crystal  case  functional  remark  E_ads(S) vs. H₂S(g) − H₂(g) (exothermic if < 0) [eV]
S adatom on Ta(110)  sulfur in the energetically favored site, area density 1.6 nm⁻²  BEEF-vdW on rescaled rev-vdW-DF2 geometries  the same calculation in rev-vdW-DF2 missed its lab check on pure metals  -3.34